With r2SCAN, we obtain for WMo$_6$CrN$_8$ (space group Pm) (+2% isotropic strain within the (001) plane) an average DOS within approximately ±0.4 eV of the Fermi level of 0.456 states/eV per atom.
With PBEsol, we obtain for Ga$_8$N$_5$As$_3$ (space group P3m1) an average DOS within approximately ±0.4 eV of the Fermi level of 0.197 states/eV per atom.
With PBE, we obtain for VNbO$_4$ (space group Pc) an average DOS within approximately ±0.4 eV of the Fermi level of 0.373 states/eV per atom, a spin polarization near the Fermi level of 82.54 % and a largest on-site spin moment of 1.692 μB.
With LDA, we obtain for SnZrGe$_2$Se$_8$ (space group Pmm2) an average DOS within approximately ±0.4 eV of the Fermi level of 0.482 states/eV per atom.
With LDA, we obtain for Ni$_9$Ga$_3$C (space group P4/mmm) an average DOS within approximately ±0.4 eV of the Fermi level of 0.696 states/eV per atom.
Calculations on ThCoGa4 (space group Cmcm) (-3% uniaxial strain along [001]) with PBEsol (remark: doubtful: the k-mesh, or the interpolation on it, may be too coarse) yield an average DOS within approximately ±0.4 eV of the Fermi level of 0.417 states/eV per atom.
Calculations on Pt$_2$Ge$_3$ (space group Pnma) with r2SCAN yield an average DOS within approximately ±0.4 eV of the Fermi level of 0.263 states/eV per atom.
With SCAN, we obtain for TaNb5As2P4 (space group Imm2) an average DOS within approximately ±0.4 eV of the Fermi level of 0.229 states/eV per atom.
Calculations on T2-Mo$_5$B$_2$Si with r2SCAN yield an average DOS within approximately ±0.4 eV of the Fermi level of 0.590 states/eV per atom.
Calculations on MnFePtNi$_9$ (space group Amm2) with WC yield an average DOS within approximately ±0.4 eV of the Fermi level of 1.125 states/eV per atom, a spin polarization near the Fermi level of -37.68 % and a largest on-site spin moment of 3.130 μB.
With PBEsol, we obtain for Nb$_5$N$_6$ (space group P6$_3$/mcm) (+1.2% axial strain in the [11$\bar{2}$0] direction) (remark: doubtful) an average DOS within approximately ±0.4 eV of the Fermi level of 0.287 states/eV per atom.
With PBEsol, we obtain for ordered Sn$_{0.4375}$Ge$_{0.1875}$Si$_{0.375}$ (space group Pm) (+3% isotropic strain within the (010) plane) an average DOS within approximately ±0.4 eV of the Fermi level of 0.209 states/eV per atom, a total energy per atom referenced to zero strain of 15.73 meV/atom and a ⟨σ$_∥$⟩ (tension positive) of 3.187 GPa.
Calculations on Ti$_8$Al$_4$CN$_3$ (space group P$\bar{3}$m1) (-1% isotropic strain within the (0001) plane) with LAK yield an average DOS within approximately ±0.4 eV of the Fermi level of 0.408 states/eV per atom.
With LDA, we obtain for HfNb$_3$O$_8$ (space group C2/m) (keeping the HfV$_3$O$_8$ lattice) an average DOS within approximately ±0.4 eV of the Fermi level of 0.518 states/eV per atom.
Calculations on ordered W$_{0.25}$Mo$_{0.75}$Se$_{0.75}$Te$_{1.25}$ (space group Pm) with r2SCAN yield an average DOS within approximately ±0.4 eV of the Fermi level of 0.254 states/eV per atom.
With r2SCAN, we obtain for NiO (space group P4/nmm) an average DOS within approximately ±0.4 eV of the Fermi level of 0.651 states/eV per atom.
With vdW-DF-cx, we obtain for Y$_2$AsPSe$_8$ (space group I$\bar{4}$m2) (remark: doubtful) an average DOS within approximately ±0.4 eV of the Fermi level of 0.348 states/eV per atom.
Calculations on Ti4RuNi3Si4 (space group Pm) with r2SCAN+rVV10 yield an average DOS within approximately ±0.4 eV of the Fermi level of 0.646 states/eV per atom.
Calculations on TaW$_5$CN$_5$ (space group P3m1) with LDA yield an average DOS within approximately ±0.4 eV of the Fermi level of 0.414 states/eV per atom.
With PBE+D3(BJ), we obtain for ordered MoSe$_{0.25}$Te$_{1.75}$ (space group Pm) (+1% axial strain in the [100] direction) an average DOS within approximately ±0.4 eV of the Fermi level of 0.380 states/eV per atom, a total energy per atom referenced to zero strain of 0.808 meV/atom and an axial stress under uniaxial loading (tensile positive) of 1.167 GPa.
Calculations on ordered Hf$_{0.2}$Zr$_{0.8}$S$_2$ (space group R$\bar{3}$m) with PBE yield an average DOS within approximately ±0.4 eV of the Fermi level of 0.227 states/eV per atom.
Calculations on Pt$_3$In$_2$ (space group P6$_3$/mmc) (-0.75% axial strain in the [0001] direction) with LAK (remark: doubtful) yield an average DOS within approximately ±0.4 eV of the Fermi level of 0.223 states/eV per atom.
With revTPSS, we obtain for Ag$_{11}$CuSn$_4$ (space group Pmm2) (+2.4% isotropic strain within the (001) plane) (remark: doubtful: the k-mesh, or the interpolation on it, may be too coarse) an average DOS within approximately ±0.4 eV of the Fermi level of 0.258 states/eV per atom.
Calculations on Ba$_3$Au$_2$ (space group R$\bar{3}$) (-1% isotropic strain within the (0001) plane) with PBE+D3 yield an average DOS within approximately ±0.4 eV of the Fermi level of 0.798 states/eV per atom.